Computed values

compound & system & functional & remark & log10 of the ZPE-corrected forward rate constant in s⁻¹ at 125 °C & log10 of the ZPE-corrected forward rate constant in s⁻¹ at 400 °C & log10 of the ZPE-corrected reverse rate constant in s⁻¹ at 125 °C & log10 of the ZPE-corrected reverse rate constant in s⁻¹ at 400 °C \\
\hline
a Si dangling bond (backed by two C and one N) near the interface of nitrided SiO2 on 4H-SiC(11-20) & 0.6 Å into the 4H-SiC from interface 1, total charge 0, reaction: Si-H + HCl → Si-Cl + H2 & r2SCAN+rVV10 + transition-state theory with a kT/h prefactor & one path at one site in one model; not checked against measurements & 6.4 & 9.3 & -7.3 & 1.2 \\